First-principles data

| crystal | method | remark | n-SBH [eV] | p-SBH [eV] |
|---|---|---|---|---|
| cubic zirconia (111) covered by niobium (110) | r2SCAN+rVV10 with HSE06 band edges | this method failed a lab check: a barrier's change between two metals on one substrate | 1.20 | 3.79 |